Computed values

* PdGeS3 (Pmma): HSE06 calculated band gap 2.46 eV